First-principles data

Task: estimate the r2SCAN with HSE06's shift result for melt-quenched amorphous GaSiSeS (atomic ratio Ga:Si:Se:S = 25:25:22:28) (remark: a learned potential made the glass; this method failed a lab check: Tauc gap, between like materials).
Answer: calculated Eg (Tauc) 1.71 eV

Q: What does r2SCAN with HSE06's shift give for melt-quenched amorphous Zn24Ga8W8O60 (remark: a learned potential made the glass)?
A: The calculated Eg (Tauc) is 3.59 eV and the refractive index at 633 nm is 1.996.

Task: estimate the r2SCAN with HSE06's shift result for melt-quenched amorphous AsSbSeS (atomic ratio As:Sb:Se:S = 15:35:45:5) (remark: a learned potential made the glass; this method failed a lab check: Tauc gap, between like materials).
Answer: calculated Eg (Tauc) 1.08 eV

Q: What does r2SCAN with HSE06's shift give for melt-quenched amorphous Ga9.7Zn9.7Ge9.3W7.2O64.2 (remark: a learned potential made the glass)?
A: The calculated Eg (Tauc) is 4.04 eV and the refractive index at 633 nm is 1.890.

Task: estimate the r2SCAN with HSE06's shift result for amorphous Zr50Bi30Pb20 oxide (remark: a learned potential made the glass).
Answer: calculated Eg (Tauc) 3.44 eV and refractive index at 633 nm 2.252

Task: estimate the r2SCAN with HSE06's shift result for melt-quenched amorphous Pb20.2Bi2Te18.2O59.6 (remark: a learned potential made the glass).
Answer: calculated Eg (Tauc) 3.37 eV and refractive index at 633 nm 2.209

Q: What does r2SCAN with HSE06's shift give for amorphous Hf68Al17Si15 oxynitride with 50% N (remark: a learned potential made the glass)?
A: The calculated Eg (Tauc) is 3.61 eV and the refractive index at 633 nm is 2.294.

Q: What does r2SCAN with HSE06's shift give for amorphous As41Ge20Te39 (remark: a learned potential made the glass; this method failed a lab check: Tauc gap, between like materials)?
A: The calculated Eg (Tauc) is 0.622 eV.

Q: What does r2SCAN with HSE06's shift give for melt-quenched amorphous Si20.4B13.8Ca2.2O63.6 (remark: a learned potential made the glass)?
A: The calculated Eg (Tauc) is 7.68 eV and the refractive index at 633 nm is 1.470.

Task: estimate the r2SCAN with HSE06's shift result for melt-quenched amorphous Si18.6B16.4Li2.2O62.8 (remark: a learned potential made the glass).
Answer: calculated Eg (Tauc) 8.01 eV and refractive index at 633 nm 1.457

Q: What does r2SCAN with HSE06's shift give for melt-quenched amorphous AsSeS (atomic ratio As:Se:S = 17:63:20) (remark: a learned potential made the glass; this method failed a lab check: Tauc gap, between like materials)?
A: The calculated Eg (Tauc) is 1.58 eV.

Q: What does r2SCAN with HSE06's shift give for melt-quenched amorphous Si13.3Al10P10O66.7 (remark: a learned potential made the glass)?
A: The calculated Eg (Tauc) is 7.29 eV and the refractive index at 633 nm is 1.507.

Task: estimate the r2SCAN with HSE06's shift result for melt-quenched amorphous Al–Si–O–N (27.4 at.% Al, 14.7 at.% Si, 32.4 at.% O and 25.5 at.% N) (remark: a learned potential made the glass).
Answer: calculated Eg (Tauc) 4.81 eV and refractive index at 633 nm 1.831

Q: What does r2SCAN with HSE06's shift give for amorphous Ta50Ti38Pb12 oxide (remark: a learned potential made the glass)?
A: The calculated Eg (Tauc) is 4.11 eV and the refractive index at 633 nm is 2.245.

Task: estimate the r2SCAN with HSE06's shift result for amorphous La50Nb50 oxide (remark: a learned potential made the glass).
Answer: calculated Eg (Tauc) 4.60 eV and refractive index at 633 nm 2.098

Q: What does r2SCAN with HSE06's shift give for melt-quenched amorphous Ti18.7Nb12.5O68.8 (remark: a learned potential made the glass)?
A: The calculated Eg (Tauc) is 4.05 eV and the refractive index at 633 nm is 2.344.

Task: estimate the r2SCAN with HSE06's shift result for melt-quenched amorphous Ta23.1Bi7.7O69.2 (remark: a learned potential made the glass).
Answer: calculated Eg (Tauc) 4.35 eV and refractive index at 633 nm 2.191

Q: What does r2SCAN with HSE06's shift give for amorphous Si80Al20 oxynitride with 45% N (remark: a learned potential made the glass)?
A: The calculated Eg (Tauc) is 5.32 eV and the refractive index at 633 nm is 1.762.

Task: estimate the r2SCAN with HSE06's shift result for amorphous Ge31Si19Te36S14 (remark: a learned potential made the glass; this method failed a lab check: Tauc gap, between like materials).
Answer: calculated Eg (Tauc) 0.777 eV

Q: What does r2SCAN with HSE06's shift give for melt-quenched amorphous Si22.2K12.1B6.1O59.6 (remark: a learned potential made the glass)?
A: The calculated Eg (Tauc) is 6.37 eV and the refractive index at 633 nm is 1.495.

Q: What does r2SCAN with HSE06's shift give for melt-quenched amorphous Ta27.1Bi2O70.8 (remark: a learned potential made the glass)?
A: The calculated Eg (Tauc) is 4.61 eV and the refractive index at 633 nm is 2.092.

Task: estimate the r2SCAN with HSE06's shift result for amorphous Ge43Se57 (remark: a learned potential made the glass; this method failed a lab check: Tauc gap, between like materials).
Answer: calculated Eg (Tauc) 1.20 eV

Q: What does r2SCAN with HSE06's shift give for melt-quenched amorphous Si23.6B6.7Al4.9O64.7 (remark: a learned potential made the glass)?
A: The calculated Eg (Tauc) is 7.49 eV and the refractive index at 633 nm is 1.462.

Task: estimate the r2SCAN with HSE06's shift result for amorphous Zr50Ti43Ba7 oxide (remark: a learned potential made the glass).
Answer: calculated Eg (Tauc) 4.32 eV and refractive index at 633 nm 2.240

Task: estimate the r2SCAN with HSE06's shift result for melt-quenched amorphous Si24.8Al5.3B3.5Mg1.8O64.6 (remark: a learned potential made the glass).
Answer: calculated Eg (Tauc) 7.07 eV and refractive index at 633 nm 1.466

Task: estimate the r2SCAN with HSE06's shift result for melt-quenched amorphous Si–Zr–Al–O–N (30.7 at.% Si, 4.7 at.% Zr, 3.5 at.% Al, 31.8 at.% O and 29.4 at.% N) (remark: a learned potential made the glass).
Answer: calculated Eg (Tauc) 4.02 eV and refractive index at 633 nm 1.886

Q: What does r2SCAN with HSE06's shift give for melt-quenched amorphous GeAsSeS (atomic ratio Ge:As:Se:S = 6:9:72:13) (remark: a learned potential made the glass; this method failed a lab check: Tauc gap, between like materials)?
A: The calculated Eg (Tauc) is 1.60 eV.

Task: estimate the r2SCAN with HSE06's shift result for amorphous Ge21Sb13Se40Te26 (remark: a learned potential made the glass; this method failed a lab check: Tauc gap, between like materials).
Answer: calculated Eg (Tauc) 1.14 eV

Q: What does r2SCAN with HSE06's shift give for melt-quenched amorphous Si18.2B15.6Al2.5O63.6 (remark: a learned potential made the glass)?
A: The calculated Eg (Tauc) is 7.91 eV and the refractive index at 633 nm is 1.451.

Q: What does r2SCAN with HSE06's shift give for melt-quenched amorphous Ti16.7Zr16.7O66.7 (remark: a learned potential made the glass)?
A: The calculated Eg (Tauc) is 4.26 eV and the refractive index at 633 nm is 2.304.

Task: estimate the r2SCAN with HSE06's shift result for SiO2-B2O3 glass (molar ratio 84.4:15.6) (remark: a learned potential made the glass).
Answer: calculated Eg (Tauc) 8.10 eV and refractive index at 633 nm 1.458

Task: estimate the r2SCAN with HSE06's shift result for melt-quenched amorphous Si22.6Na8.6Al7.8O61.1 (remark: a learned potential made the glass).
Answer: calculated Eg (Tauc) 6.36 eV and refractive index at 633 nm 1.497